Simulation summary

formula  system  method  remark  absolute IR intensity A per cell (E-field perpendicular to the surface) [km/mol]
hydroxylated (101) face of α-cristobalite SiO$_2$ with 4.9 OH nm⁻² present as single silanols  band of the symmetric La-O stretch of OH bonded to La (one mode per cell) at the reacting site before the step La-O-H* + Hf(NMe2)4 → La-O-Hf(NMe2)3* + HNMe2 (earlier: LaCp3 binds at O-H and loses Cp as CpH, then H2O replaces the grafted group's Cp with OH, releasing CpH (twice)), cell area 1.6 nm²  r2SCAN+rVV10  not checked against measurements; other bonds also changed, which the equation doesn't show; less sure, as it couples to atoms that were held  96